DFT results

BLYP predicts that Sr2HfZrO6 (I4/m) has a calculated band gap of 3.89 eV.
DFT-HSE06 predicts that CuSn2SbF8 (P4mm) has a calculated band gap of 3.70 eV.
AM05 predicts that Cs₂YAgF₆ (Fm3̄m) ((110) biaxial strain, ε = +1.5%) has a calculated band gap of 3.30 eV.
HSE06@PBE gives Ba₂AlTaO₆ (P4/mmm) a calculated band gap of 2.75 eV.